α-TeO2 in P41212, point defect P(O), 3.12% P doping; r²SCAN; M_tot per cell: 1 μ_B; largest local magnetic moment (spin contribution): 0.474 μ_B
K2Cu3Ge5O14 in P-1, point defect In(Ge) (site 3 of 3), 1/5 substitution; r2SCAN+rVV10 (remark: doubtful: the moment doesn't fit the electron count, so bands are partly filled on this k-mesh); M_tot per cell: 2.833 μ_B; largest local magnetic moment (spin contribution): 0.839 μ_B
majindeite (Mg2Mo3O8), substitutional vanadium on the molybdenum site, 1/6 substitution; r2SCAN+D3(BJ); M_tot per cell: 1 μ_B; largest local magnetic moment (spin contribution): 0.636 μ_B
Rb2TlInI4 in P2/m, Se substituting for I (next to 2 In, 3 Rb and 1 Tl), 1 in 16; PBEsol; M_tot per cell: 1 μ_B; largest local magnetic moment (spin contribution): 0.205 μ_B
SiS2 in P21/c, point defect Bi(S) (site 2 of 2), 1/24 substitution; r2SCAN+D3(BJ); M_tot per cell: 1 μ_B; largest local magnetic moment (spin contribution): 0.321 μ_B
NiAs-type AuSn, rhenium-on-tin substitution, substituted fraction x = 1/16; r²SCAN (remark: doubtful); M_tot per cell: 3.333 μ_B
RaSr2S3 in P-3m1, point defect V(S)^{×} (next to 6 Sr), calculated in a cell of 24 atoms; LDA (remark: doubtful); M_tot per cell: 0.333 μ_B; largest local magnetic moment (spin contribution): 0.009 μ_B
Y6ZnGeN8 in P-42m, point defect V(N)^{×} (next to 3 Y and 1 Zn), calculated in a cell of 32 atoms; r²SCAN (remark: doubtful: the moment doesn't fit the electron count, so bands are partly filled on this k-mesh); M_tot per cell: 0.708 μ_B; largest local magnetic moment (spin contribution): 0.037 μ_B
ZnBF5 in C2/c, point defect Bi(Zn), 1/4 substitution; r²SCAN; M_tot per cell: 1 μ_B
NiO2, point defect F(O) in a sheet, 1/24 substitution; r²SCAN; M_tot per cell: 1 μ_B
ordered W0.25Mo0.75S0.5Se1.5 in Pmm2, point defect Fe(Mo) (site 2 of 3), 1/6 substitution; PBEsol; M_tot per cell: 2 μ_B; largest local magnetic moment (spin contribution): 2.074 μ_B
BaLa2PdO5 in P4/mbm, In substituting for Pd, 1 in 4; r2SCAN+rVV10; M_tot per cell: 1 μ_B; largest local magnetic moment (spin contribution): 0.671 μ_B
MgMoN2 in P63/mmc, point defect Cr(Mg), 1/8 substitution; TASK; M_tot per cell: 3.999 μ_B; largest local magnetic moment (spin contribution): 3.508 μ_B
half-Heusler TiPtGe in F-43m, point defect Lu(Pt), 6.25% Lu doping; r²SCAN (remark: doubtful: the cell's symmetry or starting geometry may have kept it from a lower structure); M_tot per cell: 3 μ_B; largest local magnetic moment (spin contribution): 0.694 μ_B
Ca2SnO4 in Pbam, point defect Nb(Sn), 1/4 substitution; Hartree-Fock (remark: doubtful: a hybrid seldom loses a moment, so this one has probably kept a false state from its start); M_tot per cell: 0.000 μ_B; largest local magnetic moment (spin contribution): 0.000 μ_B
Ca3SiO5 in P63mc, point defect Cl(O) (site 3 of 3), 1/20 substitution; r2SCAN+D3(BJ); M_tot per cell: 1 μ_B; largest local magnetic moment (spin contribution): 0.072 μ_B
Li8TeSe3O16 in P2, point defect V(Li)^{×} (site 3 of 5), calculated in a cell of 28 atoms; HSE06; M_tot per cell: 1 μ_B
MgGaAlO4 in Cm, neutral Al vacancy (6-fold site), 28-atom cell; BEEF-vdW; M_tot per cell: 3 μ_B; largest local magnetic moment (spin contribution): 0.578 μ_B
rhombohedral KNbO3 in R3m, Ga substituting for Nb, 1 in 9; N12; M_tot per cell: 1.998 μ_B; largest local magnetic moment (spin contribution): 0.101 μ_B
MgIn2GeO6 in R3, point defect V(Mg)^{×}, calculated in a cell of 40 atoms; PBEsol; M_tot per cell: 2 μ_B; largest local magnetic moment (spin contribution): 0.267 μ_B
BaFe2P2O8 in R-3, Sn substituting for P, 25% Sn; MS-B86bl (remark: doubtful: the moment doesn't fit the electron count, so bands are partly filled on this k-mesh); M_tot per cell: 14.72 μ_B; largest local magnetic moment (spin contribution): 3.899 μ_B
MgVO3 in Cmcm, point defect Nb(V), 1/8 substitution; r2SCAN+rVV10; M_tot per cell: 8 μ_B; largest local magnetic moment (spin contribution): 0.845 μ_B
ilmenite-type ZnSiO3 in R-3, point defect W(Si), 1/8 substitution; BLYP; M_tot per cell: 1.999 μ_B; largest local magnetic moment (spin contribution): 1.446 μ_B
β-SeO2 in Pmc21, point defect Ag(Se) (site 2 of 2), 1/8 substitution; r2SCAN+rVV10; M_tot per cell: 1 μ_B; largest local magnetic moment (spin contribution): 0.476 μ_B
ordered In0.75Ga0.25As in P3m1, point defect Ge(Ga), 1/4 substitution; HSE06 (remark: doubtful); M_tot per cell: 0.000 μ_B; largest local magnetic moment (spin contribution): 0.000 μ_B
BaCaZnS3 in Cmcm, point defect Ca(i)^{×}, calculated in a cell of 36 atoms; HISS (remark: doubtful); M_tot per cell: 0.000 μ_B
SrGe2I6, point defect V(I)^{×} (next to 3 Ge) in a sheet, calculated in a cell of 27 atoms; r²SCAN; M_tot per cell: 1 μ_B; largest local magnetic moment (spin contribution): 0.134 μ_B
chalcopyrite CuBS2, point defect Te(Cu), 1/8 substitution; MS1 (remark: doubtful); M_tot per cell: 1 μ_B; largest local magnetic moment (spin contribution): 0.319 μ_B
CuBC4N4 in P-43m, point defect Ga(N), 1/16 substitution; LDA+U; M_tot per cell: 2 μ_B; largest local magnetic moment (spin contribution): 0.759 μ_B
M'-type LuTaO4, point defect Te(Lu), 1/4 substitution; mBJ; M_tot per cell: 1 μ_B; largest local magnetic moment (spin contribution): 0.535 μ_B
hexagonal LaPO4, point defect Sn(P), 1/6 substitution; vdW-DF2; M_tot per cell: 0.991 μ_B; largest local magnetic moment (spin contribution): 0.084 μ_B
Y2In3Al3N8 in P-4, neutral Al vacancy (site 1 of 2), 32-atom cell; r²SCAN; M_tot per cell: 3 μ_B; largest local magnetic moment (spin contribution): 0.621 μ_B